DFT results

Formula  Space group  Method  Result
Rh2UB2C  I4/mmm  DFT (r2SCAN)  unscreened intraband plasma energy 2.98 eV; αs (opaque sample) 44 %; visible transmittance T_vis at a film thickness of 10 nm 20 %; average interband ε₂ between 800 and 2500 nm 34
Y2CaSe4  Imma  r2SCAN+rVV10 shifted to the HSE06 gap  n(0) 2.44; clamped-ion dielectric permittivity ε(∞) 5.94; real part of the complex refractive index at 589 nm 2.63; double refraction at long wavelengths 0.058; refractive-index anisotropy at 589 nm 0.087; direct optical absorption onset E_onset at 1 μm⁻¹ 2.96 eV